adsorbate-free Cu (111) facet, surface Cu atom (bonded to 9 Cu, and to C of the adsorbate; 0.2 Å above the adsorbate-free surface's top heavy atom; one of 4 alike) beside intact adsorbed Co2(CO)8, adsorbate coverage of 1.14 per nm²; r²SCAN+rVV10 (remark: at best metastable, as a reacted form is lower); minimum bond distance r$_{min}$(Cu–Cu) 2.50 Å; longest Cu–Cu bond length 2.61 Å; Cu–C bond length to the adsorbate 1.98 Å